| formula | symmetry | case | method | remark | highest optical phonon frequency at Γ [cm^-1] |
|---|---|---|---|---|---|
| Mg₂CdSc₆Hg₃ | Cmmm, orthorhombic | - | DFT (r2SCAN) | without LO-TO splitting | 282 |
| Ta₃Ru₄Cu | Pmmm, orthorhombic | - | DFT (r2SCAN) | without LO-TO splitting | 233 |
| ordered Sn₀.₂₅Ge₁.₇₅C | P3m1, trigonal | +0.5% axial strain in the [11-20] direction | DFT (r2SCAN) | without LO-TO splitting | 673 |
| LiSeO₃F | C2/m, monoclinic | - | HSE06+D3(BJ) | without LO-TO splitting | 1042 |